Simulation summary

According to DFT (LDA), ordered In₀.₈₇₅Ga₀.₁₂₅P₀.₂₅As₀.₇₅ (No. 25) (remark: doubtful: it includes the strain energy of another functional's geometry) has a formation enthalpy of -0.21 eV per atom.
At the DFT (PBEsol) level, V9Nb2 (C2/m) (at 6 GPa) shows a calculated bandgap energy of 0.00 eV.
According to DFT (LDA), CP2OSe2 (P212121) has a calculated lowest direct bandgap of 0.813 eV.
At the SevenNet-0 (machine-learned potential) level, Mn₂CoCd (No. 216) (remark: not the ground state) shows a formation enthalpy of 0.34 eV per atom.
At the DFT (PBEsol) level, ScHfCoZn (No. 99) (spins ferromagnetic) (remark: doubtful) shows a net magnetic moment μ of 0.06 μ_B/atom.
According to SevenNet-l3i5 (machine-learned potential), HgSnSTe (No. 160) has a lowest zone-center optical phonon frequency (negative if imaginary) of -57.70 cm-1.
According to DFT (PBEsol), Y₂CoNi₃Si₄ (No. 115) has a net magnetic moment μ of 0.05 μ_B/atom.
At the SevenNet-l3i5 (machine-learned potential) level, CdTe (No. 181) shows a C44 of 13.52 GPa, a polycrystalline Poisson's ratio ν (Hill average) of 0.360, a longitudinal sound velocity vl (polycrystalline) of 3.064 km/s, an aggregate shear-wave velocity VS of 1.434 km/s and a θD from elastic constants of 150.8 K. Experimentally, CdTe (cubic, F-43m) has a Debye temperature of 162 K (300 K). Experimentally, CdTe (zincblende, F-43m) has a Poisson's ratio of 0.41, a longitudinal speed of sound of 3.4 km/s (300 K) and a transverse speed of sound of 1.7 km/s (300 K).
According to DFT (r2SCAN), InGa₅P₂Sb₄ (No. 156) (at 3 GPa) has an a-axis lattice constant of 4.142 angstrom, a unit-cell parameter c of 20.71 angstrom, a crystal density of 5.463 g/cm³, an avg. NN distance rNN of 2.504 angstrom, a minimum distance from In to its nearest neighbors of 2.698 angstrom and a maximum distance from In to its first-shell neighbors of 2.758 angstrom.
At the DFT (LDA) level, ordered Mg₀.₂₅Cd₀.₂₅Hg₀.₅S (No. 156) shows a calculated bandgap energy of 0.22 eV.
According to AM05, CoSe (No. 131) has a near-Fermi-level density of states (DOS, window half-width ≈ 0.2 eV) of 1.089 states/eV per atom and an average Fermi velocity of 2.437 10⁵ m/s.
At the hybrid DFT (HSE06) level, PbHg₃SSe₃ (No. 156) (-4.5% biaxial strain in the (0001) plane) shows an a-axis lattice constant of 4.146 angstrom, a unit-cell parameter c of 15.71 angstrom, a crystal density of 7.653 g/cm³, an avg. NN distance rNN of 2.632 angstrom, a minimum distance from Pb to its nearest neighbors of 2.850 angstrom and a maximum distance from Pb to its first-shell neighbors of 3.111 angstrom.
At the DFT (r2SCAN) level, ZnInSbTe (R3m) (on the lattice of ZnInAsTe) shows an avg. NN distance rNN of 2.593 angstrom and a Sb-site bond length averaged over the 4 nearest neighbours of 2.648 angstrom.
At the HSE12s level, YAl₃O₆ (No. 148) shows an electron effective mass of 0.46 m₀.
According to DFT (LDA), ordered Ga₀.₅Al₀.₅Bi (No. 25) (+1.5% biaxial strain in the (001) plane) has a calculated bandgap energy of 0.00 eV.
According to DFT (r2SCAN), ordered In₀.₇₅Ga₀.₂₅As₀.₇₅P₀.₂₅ (No. 8) has an onset energy of strong light absorption (abs. coeff. 10/μm) of 1.933 eV, an optical reflectivity at a wavelength of 589 nm of 38.18 %, an optical constant n at 589 nm of 4.085, an optical extinction coefficient at a wavelength of 589 nm of 0.757, an optical constant n at 193 nm of 1.255 and an optical extinction coefficient at a wavelength of 193 nm of 2.539.
According to PBE0, RbRhSe₂ (No. 166) has a calculated lowest direct bandgap of 2.562 eV.
At the DFT (PBEsol) level, KPrS2 (R-3m) (-0.8% biaxial strain in the (0001) plane) (remark: doubtful: the cells may be in different spin or electronic states, so their differences needn't come from the stated change) shows a near-Fermi-level density of states (DOS, window half-width ≈ 0.2 eV) of 2.021 states/eV per atom, an average Fermi velocity of 0.446 10⁵ m/s, a strain energy per atom of 0.906 meV per atom and an average in-plane stress (σxx + σyy)/2 (tensile > 0) of -0.598 GPa.
At the r2SCAN+D3(BJ) level, TiMo₃S₆Te₂ (No. 156) (on the lattice of ZrMo3S6Te2) shows an avg. NN distance rNN of 2.482 angstrom and a Ti-site bond length averaged over the 6 nearest neighbours of 2.444 angstrom.
According to DFT (PBEsol), La₂AsPO₈ (No. 82) (+2% uniaxial strain along [100]) has a strain energy per atom of 1.521 meV per atom and a σ (uniaxial, tension positive) of 1.995 GPa.
According to hybrid DFT (HSE06), Sc₃Ni₂Cu (No. 164) (-2.4% biaxial strain in the (0001) plane) has a V/N of 15.9 Å3/atom.
At the hybrid DFT (HSE06) level, CsIn₄I₅ (No. 166) shows a bulk modulus K of 13 GPa.
According to r2SCAN+rVV10, Rh₄NiPt₅ (No. 156) has a near-Fermi-level density of states (DOS, window half-width ≈ 0.2 eV) of 1.173 states/eV per atom, a spin polarization ratio near the Fermi energy of -11.85 % and a highest spin moment of any atom of 1.322 μB.
According to hybrid DFT (HSE06), Ni₂Ga₂S₅ (No. 194) has a calculated bandgap energy of 0.00 eV.